DFT results

compound & symmetry & system & functional & remark & result \\
\hline
rhombohedral Ti₂PtAl₃ & #166 & - & DFT (PBEsol) & without LO-TO splitting & highest Γ-point phonon frequency 543 cm⁻¹ \\
cubic Ta₃Mo₅ & #229 & - & PET-OMAD-S (machine-learned potential) & - & atomic volume 16.1 Å^3/atom \\
CaNi4O8 & R-3m & - & r2SCAN meta-GGA & - & minimum optical phonon frequency ω_min at the Γ point (imaginary modes negative) 144.7 cm⁻¹ \\
YHBrI & P63mc & at 2 GPa & DFT-LDA & without LO-TO splitting & highest Γ-point phonon frequency 1143 cm⁻¹ \\
orthorhombic Ga₂AlNP₂ & #44 & - & HSE06 hybrid DFT & - & computed electronic band gap 1.20 eV \\
Ag3In3Te5Se & Cm & - & DFT (PBEsol) & - & atomic volume 25.3 Å^3/atom \\
Ga2AlN2As & P3m1 & - & WC & doubtful: it includes the strain energy of another functional's geometry & ΔEf -0.39 eV/atom \\
tetragonal TaPt₈ & #139 & -1.6% uniaxial deformation along [100] & DFT (PBEsol) & - & atomic volume 15.1 Å^3/atom \\
tetragonal Be₂Mg₂OTe₃ & #115 & - & DFT (PBEsol) & - & computed minimum direct band gap 1.002 eV \\
rhombohedral MgGeS₂ & #166 & - & PET-OMat-S (machine-learned potential) & without LO-TO splitting & highest Γ-point phonon frequency 264 cm⁻¹ \\
Nb2InC & R3m & - & PET-OMat-S (machine-learned potential) & without LO-TO splitting & highest Γ-point phonon frequency 620 cm⁻¹ \\
cubic AcSCl & #216 & -0.5% equibiaxial strain in (111) & r2SCAN meta-GGA & - & atomic volume 29.2 Å^3/atom \\